When Pd<sub>3</sub>Te<sub>2</sub> (Cmcm, no. 63) (r2SCAN structure, axes a < c < b) is calculated with LAK, the ballistic conductance per unit area across the (111) plane is 0.611 ×10¹⁵ S/m².
When the reaction Ru(tmm)(CO)3 → Ru(tmm)(CO)3* (between the inhibitors; Ru(tmm)(CO)3 = tricarbonyl(trimethylenemethane)ruthenium) at a full inhibitor layer of benzaldehyde (bound by benzaldehyde → C7H5O* + ½ H2; 2.5 per nm²), less one molecule per cell, on pristine Ru(0001) (1.57 nm² cell, gas at 10 Pa) is calculated with transition-state theory on r2SCAN+rVV10 (remark: not checked against measurements; from a constrained structure, not a true saddle; the inhibitors move aside, over an unknown barrier; the top may be a constrained point on the way into the layer; with estimated vibrations), the log10 of the site-normalised net rate (s⁻¹) at 150 °C, parallel reactions not considered is 2.0, the log10 of the site-normalised net rate (s⁻¹) at 250 °C, parallel reactions not considered is 1.3 and the log10 of the site-normalised net rate (s⁻¹) at 350 °C, parallel reactions not considered is 0.8.
When a Zn atom (bonded to 4 O; 3.06 Å from the defect) at an O vacancy holding one H (charge +1; as H on metal; the missing O was bonded to 1 Ga and 2 Zn; nearest metals Ga at 1.7 Å, Zn at 1.8 Å, Zn at 2.4 Å, Zn at 3.3 Å and Zn at 3.4 Å) in low-density non-crystalline InGaZnO<sub>4</sub> (mass density 5.53 g/cm³) is calculated with LAK on r2SCAN geometries (remark: such values missed their lab check; a learned potential made the glass), the ⁶⁷Zn quadrupolar coupling constant C_Q is 18.2 MHz.
We ran RPBE on r2SCAN+rVV10 geometries on isolated Hf atom on defective free-standing ML GaS (one V_S, upper face) (remark: the same calculation in r2SCAN+rVV10 missed its lab check) and found that its E<sub>bind</sub> at the most favourable binding site, free-atom reference, positive when bound is 5.01 eV, its saddle-point energy for permeation relative to the free atom is -1.75 eV, its ΔE<sub>min</sub> (ref. adatom on pristine sheet) is -4.40 eV and its ΔE<sub>TS</sub> for passing through the sheet (ref. adatom on pristine sheet) is -1.14 eV.
We ran r2SCAN+rVV10 on the ligand transfer F* + NbCl5 → Cl* + NbFCl4, which hands Cl to a top Si atom (originally bonded to 3 O and 1 F) on α-cristobalite SiO2(101) with 4.9 F per nm² (1.63 nm² cell) (remark: this method missed its lab check on barriers; a higher saddle may lie on the way) and found that its intrinsic barrier from the adsorbed state is 1.05 eV, its energy of the transition state relative to the isolated reactants is 0.58 eV, its reverse activation energy from the adsorbed products is 0.75 eV and its overall activation barrier including product desorption (maximum energy increase from any state to a subsequent one) is 1.05 eV.
When the model's 2 Ga atoms bonded to three N and one H in the GaN in a stack of SiO2 on the polar faces of GaN is calculated with PBEsol on HSE06 geometries (remark: atoms' shifts narrowly missed their lab check; one small model of the interface), the site-averaged Ga 2p XPS binding energy shift from the mean peak position inside the GaN (initial-state approximation) is -0.53 eV, the lowest initial-state shift ΔE<sub>B</sub> of the Ga 2p level relative to its mean in the interior of the GaN is -0.60 eV and the max ΔBE(Ga 2p), initial state only, vs. the mean line inside the GaN is -0.46 eV.
When the 98 O atoms in amorphous In-Ga-Zn oxide (In:Ga:Zn = 2:2:1) (defect-free, quenched sample 4) is calculated with r2SCAN with semicore states (remark: such values missed their lab check; a learned potential made the glass), the average absolute nuclear quadrupole coupling constant C_Q of ¹⁷O across all sites is 4.06 MHz, the mean oxygen-17 quadrupolar coupling magnitude C_Q for the 61 atoms with 3 metal nearest neighbours is 4.80 MHz and the mean oxygen-17 quadrupolar coupling magnitude C_Q for the 37 atoms with 4 metal nearest neighbours is 2.82 MHz.
When the reaction nPrCOOH → C4H7O2* + H* (by O-H scission; nPrCOOH = butanoic acid) on bare Cu(111) (0.88 nm² cell, gas at 10 Pa) is calculated with transition-state theory on r2SCAN+rVV10 (remark: this method missed its lab check on sticking probabilities), the k<sub>B</sub> T² d ln k/dT for the reaction from the adsorbed state at 250 °C is 0.49 eV, the lg(A/s⁻¹) for the forward reaction of the adsorbed reactant, T = 250 °C is 12.8, the log10 k<sub>fwd</sub> (k<sub>fwd</sub> in s⁻¹, adsorbed reactant) at 250 °C is 8.2, the log10(k<sub>rev</sub>/s⁻¹) at 250 °C is 3.1 and the log10 of the probability of reaction per gas-surface collision at 250 °C is -1.5.
When diethyl sulfide adsorbed on pristine W(110) (1.13 nm² cell) is calculated with r2SCAN+rVV10, the E<sub>ads</sub> of the molecule (negative = bound) is -2.49 eV.
When the ligand-exchange pathway from PtCl2(CO)2 + Zn(C2H5)2 to Pt(C2H5)Cl(CO)2 + Zn(C2H5)Cl in the gas phase is calculated with ωB97X-D3(BJ), the internuclear separation of the reacting Pt–Cl bond in the first reactant is 2.28 Å, the Mayer bond order of the first reactant's reacting platinum–chlorine bond is 0.81, the Hirshfeld stockholder charge of the first reactant's platinum atom is 0.33 e, the r(Zn-C) for the reacting bond of reactant 2 is 1.96 Å, the Mayer bond order (MBO) of the reactive Zn–C bond in the second reactant is 0.97 and the Hirshfeld atomic charge q(Zn) in the second reactant is 0.48 e.
We ran ωB97M-V//ωB97X-D3(BJ) on the gas-phase dissociative ionization e⁻ + InFI → InI⁺ + F + 2 e⁻ (remark: not checked against measurements) and found that its 0 K thermochemical threshold energy is 11.65 eV.
When an isolated pair of neutral Se and Lu atoms (lowest electronic state found, spin-unrestricted) is calculated with scalar-relativistic r2SCAN, the net number of unpaired spins at a separation of 1.5 Å is 1, the net number of unpaired spins at a separation of 1.6 Å is 1, the net number of unpaired spins at a separation of 1.8 Å is 1, the net number of unpaired spins at a separation of 2 Å is 1 and the net number of unpaired spins at a separation of 2.2 Å is 1.